r2SCAN+U gives Mn2TiO6 (space group P-31m) an E above hull of 27 meV/atom and a mass per unit volume of 4.92 g/cm^3.